Simulation summary

Calculations on a Ga atom (neighbours O at 1.90, 1.95, 1.98 and 2.03 Å; H at 1.69 Å; nearest metal Zn at 2.82 Å; 1.69 Å from the defect) at an O vacancy holding one H (charge -1; as H on metal; the missing O was bonded to 1 Ga and 3 Zn; nearest metals Ga at 1.6 Å, Zn at 1.6 Å, Ga at 2.0 Å, Ga at 3.2 Å and Ga at 3.3 Å) in amorphous InGaZnO_x (In/Ga/Zn molar ratio 1/3/2) with HSE06 on r²SCAN geometries (remark: such values missed their lab check; a learned potential made the glass; it may ionize in a larger cell; metals trap two of the electrons, and in HSE06 such forms are almost never as stable as charge +1) yield a ⁷¹Ga NMR quadrupolar coupling parameter C_Q of -20.4 MHz and a η (EFG) of 0.78.
With LAK on r²SCAN geometries, we obtain for a Ga atom (bonded to 5 O at 1.85 to 2.00 Å) in InGaZnO₄ in a low-density amorphous state at 4.75 g/cm³ (quenched structure 1, no defects) (remark: such values missed their lab check; a learned potential made the glass) a ⁷¹Ga NMR quadrupolar coupling parameter C_Q of 17.2 MHz.
Calculations on a Ga atom (bonded to 4 O; 3.83 Å from the defect) at interstitial H (charge -1; as a hydroxyl; nearest metals Ga at 2.4 Å, In at 2.7 Å, In at 2.8 Å, Zn at 3.0 Å and In at 3.0 Å) in amorphous InGaZnO_x (In/Ga/Zn molar ratio 1/1/2) with HSE06 on r²SCAN geometries (remark: such values missed their lab check; a learned potential made the glass; it may ionize in a larger cell; metals trap two of the electrons, and in HSE06 such forms are almost never as stable as charge +1; includes a lasting rearrangement of the glass) yield a ⁷¹Ga NMR quadrupolar coupling parameter C_Q of -11.3 MHz.
With r2SCAN meta-GGA, we obtain for a Ga atom (bonded to 4 O; 3.11 Å from the defect) at an O vacancy holding one H (charge +1; as H on metal; the missing O was bonded to 2 Ga and 1 Zn; nearest metals Ga at 1.8 Å, Zn at 2.2 Å, Ga at 2.8 Å, Ga at 3.1 Å and Ga at 3.3 Å) in amorphous Ga-Zn oxide (Ga:Zn = 2:1) (remark: such values missed their lab check; a learned potential made the glass) a ⁷¹Ga NMR quadrupolar coupling parameter C_Q of -7.8 MHz and a η (EFG) of 0.22.
With r2SCAN meta-GGA, we obtain for a Ga atom (neighbours O at 1.82, 1.87, 1.88 and 1.88 Å; nearest metal Ga at 2.87 Å; 3.72 Å from the defect) at interstitial H (charge +1; as a hydroxyl; nearest metals In at 2.5 Å, In at 2.7 Å, Ga at 3.0 Å, In at 3.2 Å and In at 3.3 Å) in amorphous In-Ga-Zn oxide (In:Ga:Zn = 1:4:1) (remark: such values missed their lab check; a learned potential made the glass; the sign means little, as η is near 1) a ⁷¹Ga NMR quadrupolar coupling parameter C_Q of -10.4 MHz and a η (EFG) of 0.97.
Calculations on a Ga atom (bonded to 4 O; 2.99 Å from the defect) at an O vacancy holding two H (charge 0; as two H on metals; the missing O was bonded to 2 In, 1 Ga and 1 Zn; nearest metals Ga at 2.0 Å, In at 2.4 Å, Zn at 2.4 Å, In at 2.5 Å and In at 3.2 Å) in amorphous InGaZnO_x (In/Ga/Zn molar ratio 4/1/1) with LAK on r²SCAN geometries (remark: such values missed their lab check; a learned potential made the glass) yield a ⁷¹Ga NMR quadrupolar coupling parameter C_Q of 14.4 MHz.
With r2SCAN meta-GGA, we obtain for a Ga atom (bonded to 4 O; 2.64 Å from the defect) at interstitial H (charge -1; as a hydroxyl; nearest metals Zn at 2.3 Å, In at 2.5 Å, Ga at 2.6 Å, In at 2.8 Å and In at 3.4 Å) in amorphous InGaZnO_x (In/Ga/Zn molar ratio 3/2/1) (remark: such values missed their lab check; a learned potential made the glass; it may ionize in a larger cell; metals trap two of the electrons, and in HSE06 such forms are almost never as stable as charge +1) a ⁷¹Ga NMR quadrupolar coupling parameter C_Q of 8.1 MHz and a η (EFG) of 0.84.
Calculations on a Ga atom (bonded to 4 O; 2.89 Å from the defect) at an O vacancy holding one H (charge -1; as H on metal; the missing O was bonded to 3 In and 1 Ga; nearest metals Ga at 2.3 Å, In at 2.3 Å, In at 2.4 Å, In at 2.5 Å and Zn at 3.1 Å) in amorphous InGaZnO_x (In/Ga/Zn molar ratio 1/2/1) with LAK on r²SCAN geometries (remark: such values missed their lab check; a learned potential made the glass; it may ionize in a larger cell; metals trap two of the electrons, and in HSE06 such forms are almost never as stable as charge +1; includes a lasting rearrangement of the glass) yield a ⁷¹Ga NMR quadrupolar coupling parameter C_Q of -15.9 MHz.
With LAK on r²SCAN geometries, we obtain for a Ga atom (bonded to 4 O; 3.30 Å from the defect) (the lower in coupling of 2 such) at an O vacancy (charge +2; the missing O was bonded to 4 Ga; nearest metals Ga at 2.1 Å, Ga at 2.1 Å, Ga at 2.1 Å, Ga at 2.2 Å and Ga at 3.3 Å) in In-Ga-O in the amorphous phase (In:Ga at. ratio 1:2) (remark: such values missed their lab check; a learned potential made the glass) a ⁷¹Ga NMR quadrupolar coupling parameter C_Q of -16.3 MHz.
With LAK on r²SCAN geometries, we obtain for a Ga atom (bonded to 5 O; 3.56 Å from the defect) at an O vacancy (charge +2; the missing O was bonded to 1 In and 2 Ga; nearest metals In at 2.1 Å, Ga at 2.3 Å, Ga at 2.5 Å, Ga at 2.6 Å and Ga at 3.5 Å) in amorphous InGaZnO_x (In/Ga/Zn molar ratio 2/3/1) (remark: such values missed their lab check; a learned potential made the glass) a ⁷¹Ga NMR quadrupolar coupling parameter C_Q of 14.5 MHz.
With HSE06 on r²SCAN geometries, we obtain for a Ga atom (bonded to 4 O at 1.81 to 1.88 Å) in amorphous Ga-Zn oxide (Ga:Zn = 5:1) (defect-free, quenched sample 2) (remark: such values missed their lab check; a learned potential made the glass) a ⁷¹Ga NMR quadrupolar coupling parameter C_Q of -17.2 MHz.
Calculations on a Ga atom (bonded to 4 O; 3.66 Å from the defect) at an O vacancy (charge +2; the missing O was bonded to 3 In; nearest metals In at 2.2 Å, In at 2.9 Å, In at 3.0 Å, Zn at 3.1 Å and Ga at 3.6 Å) in amorphous InGaZnO_x (In/Ga/Zn molar ratio 2/1/2) with LAK on r²SCAN geometries (remark: such values missed their lab check; a learned potential made the glass) yield a ⁷¹Ga NMR quadrupolar coupling parameter C_Q of 21.0 MHz.
With r2SCAN meta-GGA, we obtain for a Ga atom (bonded to 4 O; 2.76 Å from the defect) at interstitial H (charge -1; as a hydroxyl; nearest metals Ga at 2.4 Å, Ga at 2.4 Å, Ga at 2.8 Å, Ga at 3.2 Å and Ga at 3.4 Å) in a-Ga₂O₃ (remark: such values missed their lab check; a learned potential made the glass; metals trap two of the electrons, and in HSE06 such forms are almost never as stable as charge +1; includes a lasting rearrangement of the glass) a ⁷¹Ga NMR quadrupolar coupling parameter C_Q of -7.1 MHz and a η (EFG) of 0.89.
Calculations on a Ga atom (bonded to 6 O at 1.86 to 2.16 Å) in amorphous InGaZnO_x (In/Ga/Zn molar ratio 3/1/1) (quenched structure 1, no defects) with r²SCAN with semicore states (remark: such values missed their lab check; a learned potential made the glass) yield a ⁷¹Ga NMR quadrupolar coupling parameter C_Q of -27.1 MHz.
With HSE06 on r²SCAN geometries, we obtain for a Ga atom (bonded to 4 O; 3.76 Å from the defect) at an O vacancy holding one H (charge -1; as H on metal; the missing O was bonded to 2 Ga and 1 Zn; nearest metals Ga at 1.8 Å, Zn at 2.0 Å, Ga at 2.4 Å, Zn at 2.5 Å and Zn at 3.1 Å) in amorphous InGaZnO_x (In/Ga/Zn molar ratio 1/3/6) (remark: such values missed their lab check; a learned potential made the glass; it may ionize in a larger cell; metals trap two of the electrons, and in HSE06 such forms are almost never as stable as charge +1) a ⁷¹Ga NMR quadrupolar coupling parameter C_Q of -31.3 MHz.
With HSE06 on r²SCAN geometries, we obtain for a Ga atom (bonded to 4 O; 3.14 Å from the defect) at an O vacancy (charge 0; the missing O was bonded to 2 Ga and 1 Zn; nearest metals Ga at 1.4 Å, Ga at 1.6 Å, Zn at 1.7 Å, Ga at 3.1 Å and Ga at 3.5 Å) in amorphous InGaZnO_x (In/Ga/Zn molar ratio 1/1/4) (remark: such values missed their lab check; a learned potential made the glass) a ⁷¹Ga NMR quadrupolar coupling parameter C_Q of 7.9 MHz.